Computed values

r2SCAN+D3(BJ) predicts that a neutral Zr vacancy in ZrS2I2 [C2/m] (30-atom cell) has a total magnetization of the cell of 2 Bohr magnetons and a max. atomic spin moment ms of 0.376 Bohr magnetons.
r²SCAN gives Ga2Al2PSb3 [Pmm2] a formation energy of -0.3 eV/atom.
PBEsol gives Zr_Ti in AgMnTiS4 [Imma] (1 out of 4) an average DOS within approximately ±0.4 eV of the Fermi level of 0.469 states/eV per atom, a total magnetization of the cell of 0.001 Bohr magnetons and a max. atomic spin moment ms of 3.059 Bohr magnetons.
HSE06 gives a (010)-oriented Rb2TiF5 surface [Immm] (12.6 Å thin film) (remark: doubtful) an electron affinity χ of 2.5 eV.
PBEsol predicts that MgYAlGe2 [P3m1] has an average DOS within approximately ±0.4 eV of the Fermi level of 0.177 states/eV per atom.
PBEsol gives U3Pt3Sn4 [I-43d] (remark: not the ground state) a lattice parameter a of 9.555 Å.
PET-OMat-S (machine-learned potential) gives a neutral N vacancy (site 1 of 2) in ScHf5N6 [C2/m] (36-atom cell, from the pure elements) an E_form of 3.6 eV.
r²SCAN gives In3GaP2As2 [R3m] a lattice parameter a of 4.168 Å and a c-axis lattice parameter of 81.95 Å.